## RbLi2AsCl6 (R-3, no. 148)
mBEEF results
cell volume per atom: 28 Å³ per atom